Simulation summary

Calculations on a Ga atom (bonded to 5 O at 1.86 to 2.10 Å) in amorphous phase of In-Ga-Zn-O with 2:1:1 cation stoichiometry (quenched sample no. 2, free of defects) with DFT (r2SCAN) (remark: such values missed their lab check; a learned potential made the glass) yield a ⁷¹Ga quadrupole coupling constant (C_Q) of -14.8 MHz and a quadrupolar asymmetry of 0.69.